{"compound": "TiCr3Al2C2", "space_group": "P3m1", "method": "GGA-PBEsol", "average volume per atom [A^3/atom]": 11}
{"compound": "K2PtH6", "space_group": "Fm-3m", "method": "GGA-PBEsol", "average volume per atom [A^3/atom]": 14}
{"compound": "Y2ZrO5", "space_group": "Pnma", "system": "+2% uniaxial strain along [001]", "method": "GGA-PBEsol", "average volume per atom [A^3/atom]": 14}
{"compound": "ordered Sn0.5Si0.5O2", "space_group": "Cc", "method": "GGA-PBE", "average volume per atom [A^3/atom]": 22}
{"compound": "RhAl3", "space_group": "Pm-3m", "system": "+2% uniaxial strain along [111]", "method": "GGA-PBE", "average volume per atom [A^3/atom]": 15}
{"compound": "ordered GaP0.25As0.75", "space_group": "P3m1", "method": "GGA-PBE", "average volume per atom [A^3/atom]": 23}
{"compound": "CuNi3", "space_group": "Pm-3m", "system": "at 4 GPa", "method": "GGA-PBEsol", "average volume per atom [A^3/atom]": 10}
{"compound": "TiSi3C4", "space_group": "P3m1", "system": "-1.5% uniaxial strain along [11-20]", "method": "LDA", "average volume per atom [A^3/atom]": 11}
{"compound": "HfSi3O8", "space_group": "Fmm2", "method": "PET-OMat-S (machine-learned potential)", "average volume per atom [A^3/atom]": 21}
{"compound": "Hg2MgSTe2", "space_group": "Imm2", "system": "-1% uniaxial strain along [100]", "method": "MACE-MPA-0 (machine-learned potential)", "average volume per atom [A^3/atom]": 33}
{"compound": "TiSiP2I2", "space_group": "Pm", "method": "r²SCAN+D3(BJ)", "average volume per atom [A^3/atom]": 26}
{"compound": "Y2Al3BN6", "space_group": "Cm", "system": "at 3 GPa", "method": "GGA-PBE", "average volume per atom [A^3/atom]": 12}